Calculated properties

We ran r2SCAN ΔSCF on r2SCAN+rVV10 geometries on a surface Mo atom (bonded to 10 Mo, and to 2 F of the adsorbate; 0.1 Å above the adsorbate-free surface's top heavy atom) beside reacted ClF3 (split into Cl (on Mo) and 3 × F (on Mo)) on bare (110)-oriented molybdenum surface (coverage 0.89 per nm²) (remark: its lab check passed, but had no case like this; other products may be lower) and found that its Mo 3d5/2 XPS peak position on a Fermi-referenced binding-energy scale calibrated with one measured line is 227.93 eV, its ΔBE(Mo 3d5/2) vs. the substrate peak is 0.04 eV, its initial-state term of ΔE_B(Mo 3d5/2) relative to the substrate line is 0.25 eV and its core-hole screening contribution to the Mo 3d5/2 BE shift relative to the substrate signal is -0.21 eV.
We ran r2SCAN ΔSCF on r2SCAN+rVV10 geometries on a surface Ru atom (bonded to 6 Al and 4 Ru, and to F of the adsorbate; level with the adsorbate-free surface's top heavy atom) beside intact adsorbed TiF4 on bare RuAl (110) substrate (coverage 1.00 per nm²) (remark: its lab check passed, but had no case like this; its calibration, in a metal, may not carry over) and found that its Ru 3d5/2 XPS peak position on a Fermi-referenced binding-energy scale calibrated with one measured line is 278.70 eV.
We ran PBEsol (partly with r2SCAN force constants) + T-matrix and Boltzmann transport on Cu in an interstitial position in alpha-alumina (charge +1, no free-carrier scattering, 1e20 defects/cm³) (remark: the same calculation in r2SCAN missed its lab check on dopants that give free carriers; the defect's scattering is probably a little low; rough, as an atom is too loosely held to be harmonic) and found that its mode-averaged phonon-defect scattering rate at ν = 2 THz is 1.3 ns⁻¹, its mode-averaged phonon-defect scattering rate at ν = 3 THz is 8.5 ns⁻¹, its mode-averaged phonon-defect scattering rate at ν = 4 THz is 90 ns⁻¹, its mode-averaged phonon-defect scattering rate at ν = 6 THz is 96 ns⁻¹, its mode-averaged phonon-defect scattering rate at ν = 8 THz is 120 ns⁻¹ and its mode-averaged phonon-defect scattering rate at ν = 12 THz is 150 ns⁻¹.
We ran PBEsol on rescaled r2SCAN geometries on a freestanding 1.18-nm-thick (001)-oriented thin film of NbAs (niobium arsenide) (I41md, No. 109) (8 atomic layers, unlike faces with the top one Nb-terminated, with 8.3 O atoms/nm² adsorbed in an ordered layer on the top face) (remark: not checked against measurements) and found that its adsorption energy per O atom relative to ½ O2 (negative = bound, no ZPE) is -4.15 eV.